Computed values

- C8H6Br4 [P-1]: r2SCAN+rVV10 elastic constant (C44) 6.1 GPa, elastic constant (C55) 5.9 GPa, elastic constant (C66) 2.7 GPa, elastic constant (C14) 0.1 GPa, elastic constant (C15) -1.2 GPa, elastic constant (C16) 0.0 GPa
- Zn3(AsO4)2 (zinc orthoarsenate) [P21/c]: DFT (r2SCAN) elastic constant (C44) 28.8 GPa, elastic constant (C55) 25.5 GPa, elastic constant (C66) 25.3 GPa, elastic constant (C15) -0.2 GPa, elastic constant (C25) -6.5 GPa, elastic constant (C35) -6.9 GPa
- C30H28Co2N6O10 [P-1]: r2SCAN+rVV10 elastic constant (C45) 1.9 GPa, elastic constant (C46) 2.8 GPa, elastic constant (C56) 1.0 GPa
- NH4B6PO10(OH)4·H2O [P-1]: r2SCAN+rVV10 elastic constant (C11) 63.1 GPa, elastic constant (C12) 18.8 GPa, elastic constant (C13) 15.9 GPa, elastic constant (C22) 63.8 GPa, elastic constant (C23) 24.8 GPa, elastic constant (C33) 62.9 GPa